DFT results

Mo2RuIr5Al4 in I4/mmm, +1.6% uniaxial strain along [100], other dimensions held | PET-MAD-S 1.6 (machine-learned potential) | lowest ω_opt(Γ) (< 0 if imaginary): -113.3 cm^-1
KCuO in No. 139 | DFT-r2SCAN | lowest ω_opt(Γ) (< 0 if imaginary): 61.29 cm^-1
Pb2SnSTe2 in No. 156, biaxial ε∥ = -1.6%, (0001) plane | DFT (LDA) | lowest ω_opt(Γ) (< 0 if imaginary): 19.46 cm^-1
Ga3B2P3Sb2 in No. 160 | DFT-PBEsol | lowest ω_opt(Γ) (< 0 if imaginary): 35.99 cm^-1
PtGe2 (platinum digermanide) in No. 58 | DFT-r2SCAN | lowest ω_opt(Γ) (< 0 if imaginary): 80.38 cm^-1
ordered Sc2Hf0.5Ti0.5Ir3 in No. 12 | DFT-PBEsol | lowest ω_opt(Γ) (< 0 if imaginary): 64.96 cm^-1
Mg2LaAs2 in P-3m1 | DFT (LDA) | lowest ω_opt(Γ) (< 0 if imaginary): 120.9 cm^-1
NaAg2InCl6 in No. 146 | DFT-r2SCAN | lowest ω_opt(Γ) (< 0 if imaginary): 39.21 cm^-1 | direction-averaged optical dielectric constant: 3.356 | n∞ (orientational average): 1.832
RuSi (ruthenium monosilicide) in No. 62, with the lattice vectors of PtSi | SevenNet-l3i5 (machine-learned potential) | lowest ω_opt(Γ) (< 0 if imaginary): 93.07 cm^-1
ordered Ta0.5Nb0.5WMo4 in No. 2, +2.4% (100) biaxial strain, out-of-plane dimension fixed | MACE-MPA-0 (machine-learned potential) | lowest ω_opt(Γ) (< 0 if imaginary): 98.62 cm^-1
ordered InP0.6As0.2Sb0.2 in No. 8 | DFT-PBEsol | lowest ω_opt(Γ) (< 0 if imaginary): 39.62 cm^-1
ordered Mg0.5Cd0.5Te in No. 123 | HSEsol | lowest ω_opt(Γ) (< 0 if imaginary): 29.87 cm^-1
Ag2CaSiSSe3 in No. 8 | DFT-r2SCAN | lowest ω_opt(Γ) (< 0 if imaginary): 17.58 cm^-1
ordered HgSn0.5Si0.5As2 in No. 82, +2% (001) biaxial strain, out-of-plane dimension fixed | SG4 | lowest ω_opt(Γ) (< 0 if imaginary): 23.28 cm^-1
KAg3HfSe4 in P-43m | DFT-PBEsol | lowest ω_opt(Γ) (< 0 if imaginary): 38.83 cm^-1 | direction-averaged optical dielectric constant: 5.425 | n∞ (orientational average): 2.329 | birefringence n∥ − n⊥ relative to the optic axis: 0.000
ordered Hf0.75Ti0.25O2 in No. 12, -2.4% (001) biaxial strain, out-of-plane dimension fixed | r²SCAN+D3(BJ) | lowest ω_opt(Γ) (< 0 if imaginary): 70.10 cm^-1 | direction-averaged optical dielectric constant: 4.950 | n∞ (orientational average): 2.225
ZrTiSb in No. 129 | PET-MAD-S 1.6 (machine-learned potential) | lowest ω_opt(Γ) (< 0 if imaginary): 65.34 cm^-1
Au4Ag2ZnCd in I4/mmm, +2% uniaxial strain along [110] | DFT-PBEsol | lowest ω_opt(Γ) (< 0 if imaginary): 55.72 cm^-1
SrZrAs2O8 in No. 12 | r²SCAN+D3(BJ)-ATM | lowest ω_opt(Γ) (< 0 if imaginary): -46.23 cm^-1 | direction-averaged optical dielectric constant: 3.141 | n∞ (orientational average): 1.772
BaSr5SSe3Te2 in Cm, -2.4% uniaxial strain along [100] | DFT-PBEsol | lowest ω_opt(Γ) (< 0 if imaginary): 47.44 cm^-1
ZrNiCuAl in F-43m, +1.5% biaxial strain in the (001) plane | DFT-PBEsol | lowest ω_opt(Γ) (< 0 if imaginary): 117.2 cm^-1
Sr6Ca2N4Se in R3m, +1.6% biaxial strain in the (0001) plane, other dimensions held | DFT-PBEsol | lowest ω_opt(Γ) (< 0 if imaginary): 59.95 cm^-1
Cd4HgTe5 in R3m, +3% shear strain between [11-20] and [0001] | DFT-r2SCAN | lowest ω_opt(Γ) (< 0 if imaginary): 17.38 cm^-1
NbWRu6Si4 in No. 139 | DFT-r2SCAN | lowest ω_opt(Γ) (< 0 if imaginary): 44.81 cm^-1